Calculated properties

* Ag6GeSO8 [I41/amd], W substituting for Ag (5-fold site), 1 in 12: LDA total spin moment per cell 0.989 Bohr magnetons, largest on-site spin moment 0.478 Bohr magnetons
* Zr3Au2In [P4/mmm], (110)-oriented surface, film thickness 8.7 Å: r2SCAN+SOC near-Fermi-level density of states (DOS, window half-width ≈ 0.2 eV) 1.020 states/eV per atom
* VSe5 [Cmcm], sheet, 1 layer: HSE06+D3(BJ) total magnetic moment per atom 0.17 Bohr magnetons per atom
* GaGeSb [R-3m]: SevenNet-l3i5 (machine-learned potential) bulk modulus B0 43 GPa
* AgCuTl2Cl6 [I4/mmm], substitutional Ga on the Tl site, 1-in-8 replacement: rMS-RPBEl (remark: doubtful: it includes the strain energy of another functional's geometry) substitution energy 1.06 eV
* Co3TlInO8 [Cm]: PBEsol near-Fermi-level density of states (DOS, window half-width ≈ 0.4 eV) 0.654 states/eV per atom, spin polarization near EF -28.43 %, Voigt–Reuss–Hill shear modulus 63.12 GPa, aggregate Young's modulus Y (VRH) 169.0 GPa, maximum zone-centre phonon frequency ω_max of the modelled cell 650.4 cm^-1, largest on-site spin moment 0.336 Bohr magnetons
* Zr4RuAlC2 [P-6m2], (11-20)-oriented surface, film thickness 4.9 Å: LDA near-Fermi-level density of states (DOS, window half-width ≈ 0.2 eV) 0.842 states/eV per atom
* Y3PtGa3 [P-1], neutral Ga vacancy (next to 1 Ga and 1 Pt), 28-site supercell, all Δμ = 0 relative to the elemental phases: PBEsol defect formation energy 2.41 eV
* Ag3InSn2 [Cmcm]: r2SCAN near-Fermi-level density of states (DOS, window half-width ≈ 0.4 eV) 0.324 states/eV per atom
* YPt2Ge2 [P4/nmm]: vdW-DF3-opt2 near-Fermi-level density of states (DOS, window half-width ≈ 0.4 eV) 0.516 states/eV per atom
* Lu2AlNbO7 [Cm], neutral Lu vacancy, 33 atoms/cell: r2SCAN (remark: doubtful: two programs disagree under PBEsol) total spin moment per cell 3 Bohr magnetons
* PtNiSb4 [P2/m]: r2SCAN a-axis length 5.308 Å, unit-cell edge length b 3.973 Å, lattice parameter c 6.410 Å